{"formula": "MnGa", "sg": "P213", "case": "(001) surface, 7.1 Å film", "xc": "DFT (PBEsol)", "average distance from each atom to its closest neighbor [angstrom]": 2.435, "z_max − z_min of the slab's atomic positions [angstrom]": 5.397, "shortest nearest-neighbor distance [angstrom]": 2.387}
{"formula": "In2SeS", "sg": "P-3m1", "case": "sheet, 2 layers", "xc": "PBEsol+D3(BJ)", "electron affinity (EA) [eV]": 4.63}
{"formula": "rhombohedral ZnIn₂S₄", "sg": "#160", "case": "substitutional Sn impurity at the In site (6-fold site), doped with 12.5% tin", "xc": "PBE+D3(BJ)", "length of lattice vector a [angstrom]": 3.893, "c-axis lattice parameter [angstrom]": 36.59, "average distance from the dopant site to its 6 nearest neighbors [angstrom]": 2.707, "atomic volume change ΔΩ/Ω_0 [%]": 0.745}
{"formula": "ordered Cd₀.₄Hg₀.₄Zn₀.₂Te", "sg": "#160", "xc": "DFT (PBE)", "average volume per atom [Å³ per atom]": 35.3}
{"formula": "delafossite CuScO₂(10-10) surface", "sg": "#166", "case": "t_film = 4.6 Å", "xc": "DFT (PBE)", "electron work function [eV]": 4.33}
{"formula": "In₂AlSb₃", "sg": "#119", "case": "neutral Al-site vacancy, 30 atoms per supercell", "xc": "DFT (PBEsol)", "average displacement of first-nearest-neighbor atoms away from the defect site [angstrom]": -0.374, "maximum host-atom displacement Δr_max [angstrom]": 0.383}
{"formula": "α-quartz SiO2", "sg": "P3221", "case": "(0001) surface, 7.3 Å film", "xc": "DFT-LDA", "remark": "doubtful: it includes the strain energy of another functional's geometry", "surface energy γ [J m-2]": 2.64, "experimental value": "SiO2 (quartz, P3121): mean surface energy = 0.78 J/m² (powder)"}
{"formula": "YScAlN₃", "sg": "#156", "xc": "PET-OMat-S (machine-learned potential)", "isotropic shear modulus μ (Hill approximation) [GPa]": 105.8, "modulus of elasticity (Hill average) [GPa]": 266.6, "single-crystal elastic constant C11 [GPa]": 342.8, "single-crystal elastic constant C12 [GPa]": 127.4, "single-crystal elastic constant C13 [GPa]": 82.52, "single-crystal elastic constant C33 [GPa]": 400.1}
{"formula": "CsICl₂(11-20) surface", "sg": "#166", "case": "t_film = 15.0 Å", "xc": "PBE+D3(BJ)", "electron affinity (EA) [eV]": 3.64}
{"formula": "ordered Ba₀.₅Sr₀.₅Zr₀.₅Ti₀.₅O₃", "sg": "#47", "xc": "MACE-MPA-0 (machine-learned potential)", "incompressibility [GPa]": 157}
{"formula": "Ag2CuAl2", "case": "(001) film, about 9 Å thick ({110} on the underlying tetragonal axes)", "xc": "DFT (PBE)", "mean density of states in a window of roughly ±0.2 eV centred on E_F [states/eV per atom]": 0.312}
{"formula": "Ga6N5As", "sg": "P3m1", "xc": "GFN1-xTB (tight binding)", "isotropic shear modulus μ (Hill approximation) [GPa]": 37.95, "modulus of elasticity (Hill average) [GPa]": 98.96, "single-crystal elastic constant C11 [GPa]": 141.6, "single-crystal elastic constant C12 [GPa]": 54.78, "single-crystal elastic constant C13 [GPa]": 48.87, "single-crystal elastic constant C33 [GPa]": 169.9}
{"formula": "Mo₂CrN₃", "sg": "#187", "case": "neutral native N interstitial, 24 atoms per supercell", "xc": "DFT (PBEsol)", "remark": "doubtful", "mean density of states in a window of roughly ±0.4 eV centred on E_F [states/eV per atom]": 0.482, "degree of spin polarisation around E_F [%]": -6.26, "total magnetic moment per cell [Bohr magnetons]": 2.5, "largest on-site spin moment [Bohr magnetons]": 1.208}
{"formula": "ZrTaSnSe₅S", "case": "2D form", "xc": "DFT-LDA", "electron work function [eV]": 5.57}
{"formula": "TiRuGe₂O₈", "sg": "#44", "xc": "DFT (PBE)", "formation energy referenced to the Immm phases of TiRu₃O₈ and TiGe₃O₈ [meV/atom]": 19.72}
{"formula": "clinoenstatite-type MgGeO₃(0 0 1) surface", "case": "t_film = 5.1 Å", "xc": "HSE06@PBE", "ionisation energy [eV]": 7.71}
{"formula": "GaAl5P6", "sg": "P3m1", "case": "neutral Al vacancy (site 3 of 5), 36-atom cell", "xc": "r2SCAN meta-GGA", "largest on-site spin moment [Bohr magnetons]": 0.307}
{"formula": "Ti₃Nb₂CN₄", "sg": "#8", "xc": "vdW-DF-cx", "remark": "doubtful: it includes the strain energy of another functional's geometry", "E_f [eV/atom]": -1.72}
{"formula": "chalcopyrite AgGaTe₂", "xc": "WC", "remark": "doubtful: it includes the strain energy of another functional's geometry", "E_f [eV/atom]": -0.22, "experimental value": "formation enthalpy = -119.6 kJ/mol, or -0.3099 eV/atom (298 K, EMF)"}
{"formula": "PdPtS₂(1 1 0) surface", "sg": "#25", "case": "t_film = 9.0 Å", "xc": "DFT (PBE)", "ionisation energy [eV]": 5.32}
{"formula": "Ir₃Pd₂Ni₃Si₄", "sg": "#6", "xc": "SevenNet-0 (machine-learned potential)", "incompressibility [GPa]": 199}
{"formula": "α-PbO", "case": "2D form, thickness 1 layer", "xc": "revPBE", "ionisation energy [eV]": 4.48}
{"formula": "GeSi₂N₄", "sg": "#160", "case": "neutral N-site vacancy (site 3 of 4), 28 atoms per supercell", "xc": "DFT-LDA", "average displacement of first-nearest-neighbor atoms away from the defect site [angstrom]": 0.040, "maximum host-atom displacement Δr_max [angstrom]": 0.055}
{"formula": "SnSiGeO₆", "sg": "#1", "xc": "DFT (PBE)", "remark": "doubtful", "hole effective mass (harmonic mean over directions) [mₑ]": 3.921}
{"formula": "ordered FeSe₀.₅Te₀.₅", "sg": "#59", "xc": "MACE-MPA-0 (machine-learned potential)", "E_f [eV/atom]": -0.01}
{"formula": "W2S2SeTe", "sg": "P3m1", "case": "neutral S interstitial, 24-atom cell, from the pure elements", "xc": "MACE-MPA-0+D3(BJ) (machine-learned potential)", "remark": "doubtful: the cells may differ in a second way, such as a distortion that only some of them made, so their differences needn't come from the stated change", "defect formation enthalpy ΔH_f [eV]": -0.05}
{"formula": "ordered Sn₀.₇₅Ge₀.₂₅Se₂", "sg": "#12", "xc": "DFT-LDA", "mean density of states in a window of roughly ±0.4 eV centred on E_F [states/eV per atom]": 0.192}
{"formula": "tetragonal FeTe", "sg": "#129", "case": "2D form, thickness 1 layer", "xc": "PBE+D3(BJ)", "remark": "doubtful", "mean density of states in a window of roughly ±0.2 eV centred on E_F [states/eV per atom]": 0.512, "degree of spin polarisation around E_F [%]": 6.15}
{"formula": "Zr3Cd", "sg": "Pm-3m", "case": "(111) surface, 7.6 Å film", "xc": "DFT (PBEsol)", "average distance from each atom to its closest neighbor [angstrom]": 3.046, "z_max − z_min of the slab's atomic positions [angstrom]": 5.123, "shortest nearest-neighbor distance [angstrom]": 3.026}
{"formula": "Ga3Al2Sb5", "sg": "Imm2", "case": "(100) surface, 4.3 Å film", "xc": "HSE06 hybrid DFT", "ionisation energy [eV]": 5.40}
{"formula": "ordered Ge₀.₂₅Si₀.₇₅", "sg": "#156", "case": "substitutional Al impurity at the Si site (next to 1 Ge and 3 Si), 1 in every 27 substituted", "xc": "MS2", "remark": "doubtful: it includes the strain energy of another functional's geometry", "substitution energy E_sub [eV]": 0.68}
{"formula": "ordered Ge₀.₇Si₀.₃", "sg": "#8", "case": "substitutional In impurity at the Si site (site 3 of 3), 1 in every 9 substituted", "xc": "DFT (PBEsol)", "length of lattice vector a [angstrom]": 6.918, "lattice parameter b [angstrom]": 3.998, "c-axis lattice parameter [angstrom]": 16.37, "average distance from the dopant site to its 4 nearest neighbors [angstrom]": 2.568, "atomic volume change ΔΩ/Ω_0 [%]": 1.747}